Calculated properties

With r2SCAN+rVV10 shifted to the HSE06 gap, we obtain for KMgInP2 [C2/m] a principal refractive index at 589 nm (axis inclined 28° to c) of 2.78, a n(589 nm) at 37° from the a axis of 3.04 and a refractive index at 589 nm for light polarized along b of 3.21.
With r2SCAN shifted to the HSE06 gap, we obtain for Sr2ScGaS5 [Cmc21] a photon energy hν at the 1 per micron onset of direct absorption of 3.18 eV, a computed energy difference ΔE (absorption onset minus band gap) of 0.25 eV, a photon energy hν at the 10 per micron onset of direct absorption of 3.91 eV, an absorption coefficient at 589 nm from direct transitions of 0.00 per μm and an ideal PCE at 0.5 μm absorber thickness (direct transitions only) of 2.7 %.
With r2SCAN+rVV10, we obtain for K6Si2OS6 [P21/c] an electron occupation of the 3p subshell per sulfur atom of 5.0 and a barycentre of the filled part of the S 3p band referenced to the valence band edge Ev of -1.16 eV.
Calculations on YbCoC2 [Amm2] with r2SCAN yield a 11 component of the elastic stiffness tensor in Voigt notation of 179 GPa, a 12 component of the elastic stiffness tensor in Voigt notation of 57.8 GPa, a 13 component of the elastic stiffness tensor in Voigt notation of 85.3 GPa, a 22 component of the elastic stiffness tensor in Voigt notation of 416 GPa, a 23 component of the elastic stiffness tensor in Voigt notation of 148 GPa and a 33 component of the elastic stiffness tensor in Voigt notation of 331 GPa.
Calculations on Er5Si3 [P63/mcm] with r2SCAN yield an electron population outside the atomic regions per formula unit of 0.14.
Calculations on CsFeI4 [P21/c] with r2SCAN+U+rVV10 yield an average Cs Bader charge of 0.84 e, an average Fe Bader charge of 1.13 e and an average I Bader charge of -0.49 e.
With r2SCAN+rVV10, we obtain for La6PtTe5 [C2/m] a La-5d N(EF) per eV per La atom of 0.67, a La-4f N(EF) per eV per La atom of 0.077, a Pt-5d N(EF) per eV per Pt atom of 0.066, a Te-5s N(EF) per eV per Te atom of 0.005 and a Te-5p N(EF) per eV per Te atom of 0.061.
With r2SCAN, we obtain for TiNbSbO6 [P-1] a Nb NQCC (absolute value) of 38.7 MHz, a frequency of the uppermost Nb NQR line of 6.20 MHz, an antimony electric field gradient (Vzz) of -35.4 ×10²¹ V/m², an electric field gradient asymmetry η at the antimony nucleus of 0.35, a Sb NQCC (absolute value) of 465 MHz and a frequency of the uppermost Sb NQR line of 136 MHz.
With r2SCAN, we obtain for La8In3Ga [Cmc21] an electron occupation of the 5d subshell per lanthanum atom of 2.2, a band center ε_5d − EF of occupied La states of -1.36 eV, an electron occupation of the 4f subshell per lanthanum atom of 0.1, a band center ε_4f − EF of occupied La states of -0.88 eV, an electron occupation of the 5s subshell per indium atom of 1.2 and a band center ε_5s − EF of occupied In states of -5.33 eV.
Calculations on Cs3GaU3S8 [R-3m] with r2SCAN+rVV10 yield a computed band-gap energy of 0.45 eV.
With r2SCAN, we obtain for Pd3ZnB [Cc] an electron occupation of the 4d subshell per palladium atom of 9.3, a band center ε_4d − EF of occupied Pd states of -3.46 eV, an electron occupation of the 3d subshell per zinc atom of 10, a band center ε_3d − EF of occupied Zn states of -7.24 eV, an electron occupation of the 2p subshell per boron atom of 2.4 and a band center ε_2p − EF of occupied B states of -4.69 eV.
Calculations on Cu2ZnSiSe2S2 [C2] with r2SCAN yield a Zn NQCC (absolute value) of 8.63 MHz, a frequency of the uppermost Zn NQR line of 2.59 MHz, a silicon electric field gradient (Vzz) of 0.21 ×10²¹ V/m², an electric field gradient asymmetry η at the silicon nucleus of 0.47, a selenium electric field gradient (Vzz) of 23.9 ×10²¹ V/m² and an electric field gradient asymmetry η at the selenium nucleus of 0.41.
With r2SCAN with spin–orbit coupling, we obtain for Cs3VO2(SO4)2 [P2/c] a valence-band spin splitting of 0.00 meV, a valence-band spin-splitting constant of 0.00 eV Å, a spin-splitting energy ΔE (CB) of 0.00 meV and a spin-splitting strength α in the conduction band of 0.00 eV Å.
With r2SCAN+rVV10, we obtain for C26H24Br2CuN4O8 [P-1] a splitting between the top valence band and the next same-spin band of 0.49 eV and a splitting between the highest spin-up and highest spin-down valence states of 0.03 eV.
With r2SCAN, we obtain for Mg2MnN3 [Cmc21] a mean Mn spin magnetic moment including the spin polarization it induces of 2 μB.
Calculations on HgCdTeSe [R3m] with HSE06 with spin–orbit coupling yield a largest eigenvalue of the hole effective mass tensor of 1.5 m₀, a density of states effective mass of holes of 0.25 m₀ and an effective density of states in the valence band at 300 K of 3.2e+18 cm^-3.
Calculations on Ba3TeO4Br2 [Amm2] with r2SCAN+rVV10 yield a heat of formation of -2.48 eV/atom.
With r2SCAN, we obtain for Pd4AlSi [Pnma] a Re εr at 633 nm wavelength of -0.43 and an ε″(633 nm) of 19.
Calculations on WFe2Ir [P4/mmm] with r2SCAN yield a Fermi-level DOS including spin-orbit effects of 0.57 per eV per atom and a cohesive energy per atom with spin-orbit coupling (SOC) of 5.82 eV/atom.
Calculations on Hf2Pd3Pt3 [Pmmm] with r2SCAN (remark: metallic, and in good metals electrons carry most of the heat) yield a ratio of bulk to shear moduli (K/G) of 2.11, a longitudinal sound velocity of 4.71 km/s, a transverse sound velocity of 2.54 km/s, an average speed of sound of 2.83 km/s, a TD of 335 K and a minimum lattice thermal conductivity of 0.86 W/mK.
Calculations on Tutton salt K2Mg(SeO4)2·6H2O with r2SCAN with spin–orbit coupling yield a valence-band spin splitting of 0.00 meV, a valence-band spin-splitting constant of 0.00 eV Å, a spin-splitting energy ΔE (CB) of 0.00 meV and a spin-splitting strength α in the conduction band of 0.00 eV Å.
Calculations on RbAmI6 [P-1] with r2SCAN+rVV10 yield a m(Am) of 6.09 μB.
Calculations on Hf4NbC4 [I4/m] with r2SCAN yield an interband part of Im ε(ω) at a photon energy of 0.5 eV of 44, an interband part of Im ε(ω) at a photon energy of 0.75 eV of 23, an interband part of Im ε(ω) at a photon energy of 1 eV of 24, an interband part of Im ε(ω) at a photon energy of 1.25 eV of 22, an interband part of Im ε(ω) at a photon energy of 1.5 eV of 15 and an interband part of Im ε(ω) at a photon energy of 2 eV of 17.
With r2SCAN, we obtain for Li8ThO6 [R-3] a hole effective mass in the ab plane of 3.2 m₀ and a m*h,∥c of 2.9 m₀.